RbTlO in C2/m | HISS+SOC | calculated band-gap energy: 2.23 eV
Zr$_{4}$N$_{3}$ in C2/m, monoclinic, neutral H interstitial, 42-atom cell | HISS | near-Fermi-level density of states (DOS, window half-width ≈ 0.4 eV): 0.300 states/eV per atom
Sc$_{3}$RuCo$_{2}$Sn$_{3}$ in P$\bar{6}$2m, hexagonal, In on the Sn site, 1 in 9 | r2SCAN | unit cell dimension a: 7.457 angstrom | lattice parameter c: 3.403 angstrom | average nearest-neighbor distance at the 12-coordinate dopant site: 3.008 angstrom | change in cell volume per atom: 0.745 %
CaRu$_{4}$Sn$_{6}$ in I$\bar{4}$2m, tetragonal | r2SCAN | near-Fermi-level density of states (DOS, window half-width ≈ 0.4 eV): 0.640 states/eV per atom